Calculated properties

MnNi4P (Pmn2_1, #31) / DFT-r2SCAN / ΔE_f: -0.33 eV per atom
ZnInAlTe4 (I-4, #82) / r²SCAN+rVV10 / ΔE_f: -0.51 eV per atom
BaFeBO4 (P6_3, #173) / r²SCAN+U / ΔE_f: -2.53 eV per atom
SiO2 (F-43m) / DFT-PBE / ΔE_f: -2.68 eV per atom [experimental value: SiO2 (alpha, P3121): formation enthalpy -910.94 kJ/mol (298 K)]
Ag2TiBr6 (C2) / r²SCAN+rVV10 / ΔE_f: -0.89 eV per atom
monoclinic LiYO2 (P2_1/c, #14) / DFT-r2SCAN / ΔE_f: -3.16 eV per atom
VSbO5 (C2/c, #15) / DFT-r2SCAN / ΔE_f: -1.98 eV per atom
CuScS2 (P-3m1, #164) / DFT-r2SCAN / ΔE_f: -1.40 eV per atom